Computed values

r²SCAN+rVV10 gives Ce1 Rb4 Te8 Y3 (space group R-3m) a ΔH<sub>f</sub> of -1.7 eV/atom.
r²SCAN gives Zr2MnAu (space group P4/mmm) an ε″ (interband, 0.5 eV) of 39, an ε″ (interband, 0.75 eV) of 37, an ε″ (interband, 1 eV) of 24, an ε″ (interband, 1.25 eV) of 27, an ε″ (interband, 1.5 eV) of 27 and an ε″ (interband, 2 eV) of 21.
r²SCAN gives Er1 Li3 Sb2 (space group P-3m1) a NN Li–Sb separation of 2.71 Å, a shortest Li–Li bond length of 2.81 Å and a NN Er–Sb separation of 3.14 Å.
r²SCAN gives Al2 Pt5 Sc1 (space group I4/mmm) a λ<sub>dip</sub> (reflectance) of 650 nm and a dip reflectivity R<sub>dip</sub> of 49 %.